Calculated properties

cubic Al3Sc [Pm-3m], Pd_Sc | DFT-PBEsol (remark: not checked against measurements) | formation energy relative to the most stable Pd site in the extreme Al-rich limit, where a native defect has zero formation energy: 0.00 eV | formation energy relative to the most stable Pd site in the extreme Sc-rich limit, where a native defect has zero formation energy: 3.25 eV | defect formation energy relative to the lowest-energy Pd site, with chemical potentials halfway between their extremes: 1.56 eV
CoSi2 [Fm-3m], Pd on Si's site | DFT-r2SCAN (remark: not checked against measurements) | formation energy relative to the most stable Pd site in the extreme Co-rich limit, where a native defect has zero formation energy: 1.16 eV | formation energy relative to the most stable Pd site in the extreme Si-rich limit, where a native defect has zero formation energy: 2.57 eV | defect formation energy relative to the lowest-energy Pd site, with chemical potentials halfway between their extremes: 1.86 eV
orthorhombic NiSi [Pnma], Pd_Si | DFT-PBEsol (remark: not checked against measurements) | formation energy relative to the most stable Pd site in the extreme Ni-rich limit, where a native defect has zero formation energy: 0.00 eV | formation energy relative to the most stable Pd site in the extreme Si-rich limit, where a native defect has zero formation energy: 3.84 eV | defect formation energy relative to the lowest-energy Pd site, with chemical potentials halfway between their extremes: 1.78 eV
cubic NiAl [Pm-3m], Pd_Ni | DFT-PBEsol (remark: not checked against measurements) | formation energy relative to the most stable Pd site in the extreme Ni-rich limit, where a native defect has zero formation energy: 0.10 eV | formation energy relative to the most stable Pd site in the extreme Al-rich limit, where a native defect has zero formation energy: 0.00 eV | defect formation energy relative to the lowest-energy Pd site, with chemical potentials halfway between their extremes: 0.00 eV
CoSi [P213], Pd on Co's site | DFT-PBEsol (remark: not checked against measurements) | formation energy relative to the most stable Pd site in the extreme Co-rich limit, where a native defect has zero formation energy: 0.59 eV | formation energy relative to the most stable Pd site in the extreme Si-rich limit, where a native defect has zero formation energy: 0.00 eV | defect formation energy relative to the lowest-energy Pd site, with chemical potentials halfway between their extremes: 0.00 eV
RuAl [Pm-3m], Pd on Al's site | DFT-r2SCAN (remark: not checked against measurements) | formation energy relative to the most stable Pd site in the extreme Ru-rich limit, where a native defect has zero formation energy: 1.42 eV | formation energy relative to the most stable Pd site in the extreme Al-rich limit, where a native defect has zero formation energy: 3.32 eV | defect formation energy relative to the lowest-energy Pd site, with chemical potentials halfway between their extremes: 2.37 eV